| Compound | Space group | Theory | D_calc [g/cm³] | Formation energy with respect to competing phases [meV per atom] |
|---|---|---|---|---|
| SmGaTe2 | P21/m | HSE06+D3 | 7.58 | -16 |